crystal	symmetry	method	result
RhNb₅	C2/m, monoclinic	MACE-MPA-0 (machine-learned potential)	Voigt–Reuss–Hill shear modulus 50.95 GPa; E_VRH 141.6 GPa; Poisson's ratio (Hill) 0.390; longitudinal wave velocity of the polycrystalline aggregate 5.602 km/s; transverse elastic wave velocity in the polycrystal 2.379 km/s; θD from elastic constants 308.8 K
Cu₄Pd	P4₂/m, tetragonal	MACE-MPA-0 (machine-learned potential)	E_form -0.07 eV per atom